Calculated properties

YLuAl2O6 in R-3; PBEsol (remark: without LO-TO splitting); highest optical phonon frequency at Γ 673 cm^-1
rhombohedral Hf2CSe in R3m, no. 160; MACE-MPA-0 (machine-learned potential) (remark: without LO-TO splitting); highest optical phonon frequency at Γ 428 cm^-1